r²SCAN gives MnNiRuZn (space group P4mm) a density of states at the Fermi level of 0.64 per eV per atom.
r²SCAN predicts that orthorhombic Ca2 Ga4 Pd3 (space group Cmce) has a density of states at the Fermi level of 0.44 per eV per atom.
r²SCAN gives tetragonal Al1 Nb4 Ru5 (space group P4/mmm) a density of states at the Fermi level of 0.68 per eV per atom.
r²SCAN+rVV10 predicts that La4Sb2AsSe (space group P2/m) has a density of states at the Fermi level of 0.28 per eV per atom.
r²SCAN gives monoclinic Al2 Ni3 Pt4 (space group C2/m) a density of states at the Fermi level of 0.68 per eV per atom.
r²SCAN predicts that orthorhombic Ag2 Ca1 Ge1 (space group Cmc21) has a density of states at the Fermi level of 0.34 per eV per atom.
r²SCAN predicts that hexagonal B2 Ni13 Tm3 (space group P6/mmm) has a density of states at the Fermi level of 0.49 per eV per atom.
r²SCAN gives tetragonal ordered LaPd2As0.5P1.5 (space group P-4m2) a density of states at the Fermi level of 0.29 per eV per atom.
r²SCAN predicts that triclinic Cu4 Ni1 Pt2 (space group P1) has a density of states at the Fermi level of 0.59 per eV per atom.
r²SCAN gives cubic Fe1 Ge1 Mn1 Ti1 (space group F-43m) a density of states at the Fermi level of 0.47 per eV per atom.
r²SCAN gives tetragonal Bi1 Fe2 Y5 (space group I4/mcm) a density of states at the Fermi level of 0.42 per eV per atom.
r²SCAN predicts that hexagonal Ge1 Mn1 Pt1 (space group P-6m2) has a density of states at the Fermi level of 0.35 per eV per atom.